Computed values

Formula & Case & Method & Remark & C 1s BE (vs. E_vac of the adsorbate-free surface, one-point calibration to experiment) [eV] \\
\hline
α-cristobalite SiO2 (101) with silanol number α_OH = 4.9 nm⁻² (single silanols) & C atom (in C12H33N4Ti; bonded to 2 H, N and C; C-N 1.46 Å, C-C 1.53 Å; one of 3 alike) of reacted Ti(NEtMe)4 (turned into C12H33N4Ti (with H from the slab, on O)), coverage 0.61 per nm² & PBEsol ΔSCF on r²SCAN+rVV10 geometries & its lab check passed, but had no case like this; other products may be lower & 290.80 \\